Simulation summary

Ta7Pd6 (R-3m); DFT-r2SCAN; DOS near EF (about ±0.4 eV): 0.827 states/eV per atom
RuCo2Ni2Si10 (R3m), -3.6% biaxial strain in the (0001) plane, other dimensions held; DFT-PBEsol; DOS near EF (about ±0.4 eV): 0.242 states/eV per atom; strain energy per atom: 49.28 meV per atom; half-trace of the in-plane stress tensor (compression negative): -18.37 GPa
CoMgMnPt (P-43m, cubic); DFT-PBEsol; DOS near EF (about ±0.4 eV): 0.738 states/eV per atom; total energy with respect to the F-43m-ordered phase: 1.797 meV per atom
BCGa2Nb4 (P-31m, trigonal); MS0; DOS near EF (about ±0.4 eV): 0.358 states/eV per atom
B8Fe7Mn (Cm, monoclinic); SCAN+rVV10; DOS near EF (about ±0.4 eV): 0.566 states/eV per atom; spin polarization ratio near the Fermi energy: -30.52 %; largest single-site spin moment (m_max): 2.198 Bohr magnetons
Ti4NbW3Cu4 (P-1); HSE12s; DOS near EF (about ±0.4 eV): 0.524 states/eV per atom
α-Fe, ↑↑↓ spin order; DFT-PBEsol; DOS near EF (about ±0.4 eV): 1.281 states/eV per atom; spin polarization ratio near the Fermi energy: 10.84 %; largest single-site spin moment (m_max): 2.017 Bohr magnetons; energy relative to the FM-initialized state: 121.5 meV per Fe atom [experiment: Fe (bcc, Im-3m): ordered moment = 2.2 μB (for Fe, 0 K, neutron diffraction)]
Zn6InO8 (Fm-3m); DFT-PBEsol (remark: doubtful: the average over energy may be far from the value at the Fermi level itself, and can even change the other way); DOS near EF (about ±0.4 eV): 0.318 states/eV per atom